Q: What does SCAN+rVV10 give for the tetragonal RuIr4 (110) surface [#87] (4.3 Å film) (remark: doubtful: it includes the strain energy of another functional's geometry)?
A: The E_surf is 3.99 J m-2.

Task: estimate the GGA-PBEsol result for the tetragonal YInV2O8 (100) surface [#119] (10.5 Å film).
Answer: E_surf 0.51 J m-2